DFT results

[r2SCAN] RuNi6Cu (P4/mmm), neutral Cu-on-Ru antisite, 32-atom cell (remark: doubtful): total magnetic moment per cell = 19.92 Bohr magnetons